Crystal  Symmetry  Functional  Result
C4H4CoN2O10V4  P21/m  r²SCAN+rVV10  mean electron effective mass 5.50 electron masses
ZrPdPtAl  F-43m  r²SCAN  formation energy -0.98 eV per atom